Computed values

tetragonal Sc2Pd9Cu (P4/mmm, tetragonal) | r²SCAN | ε′(633 nm): 9.7 | imaginary relative permittivity (2nk) at 633 nm: 19
tetragonal NbPd6Bi (P4/mmm, tetragonal) | r²SCAN | ε′(633 nm): 3.0 | imaginary relative permittivity (2nk) at 633 nm: 32